[HSE06 hybrid DFT] monoclinic hafnium(IV) oxide in P21/c, La_Hf-N_O associate, charge -1, spin 1/2, on the O site with 4 Hf at a mean 2.20 Å, about C1 symmetry, nucleus: Hf with 6 O at 2.04 to 2.29 Å and 1 N at 2.22 Å, 2.22 Å from the atom with the most spin (remark: this charge is never the stable one; the isotropic part lacks core polarization): isotropic ¹⁷⁷Hf hyperfine coupling a = -11.8 MHz, axial ¹⁷⁷Hf hyperfine coupling b (A∥ = a + 2b) = 1.20 MHz